{"compound": "CaCuCl6", "space_group": "R-3", "method": "vdW-DF-C09", "remark": "doubtful: the average over energy may be far from the value at the Fermi level itself, and can even change the other way", "D(E) averaged from about 0.2 eV below to about 0.2 eV above EF [states/eV per atom]": 1.135}
{"compound": "VFeIrNi", "space_group": "No. 47", "system": "-1% (001) biaxial strain", "method": "r2SCAN meta-GGA", "remark": "doubtful", "D(E) averaged from about 0.2 eV below to about 0.2 eV above EF [states/eV per atom]": 0.483, "Fermi-surface average of vF [10⁵ m/s]": 3.850, "spin polarisation near the Fermi level [%]": -62.45, "maximum local spin moment [Bohr magnetons]": 2.744, "energy difference ΔE with respect to the unstrained lattice [meV per atom]": 2.515, "direction-averaged in-plane stress σip (positive for tension) [GPa]": -3.252}
{"compound": "SnNi3", "space_group": "No. 139", "method": "r2SCAN+rVV10", "D(E) averaged from about 0.2 eV below to about 0.2 eV above EF [states/eV per atom]": 0.907}
{"compound": "SrWPO2", "space_group": "No. 123", "system": "pressure: 4 GPa", "method": "mBEEF", "D(E) averaged from about 0.2 eV below to about 0.2 eV above EF [states/eV per atom]": 0.245}